First-principles data

[RPBE at r2SCAN's lattice] zinc-blende InP (space group F4̄3m, No. 216), phosphorus–phosphorus complex (PIn–PIn), C1 geometry, q = 0 (remark: further local modes may be missing): mean distance from P to 2 P neighbours (for the defect's P with the shorter distance to its nearest P, 64-site cell, one k-point) = 2.229 Å, mean distance from P to 3 P neighbours (for the defect's P with the longer distance to its nearest P, 64-site cell, one k-point) = 2.290 Å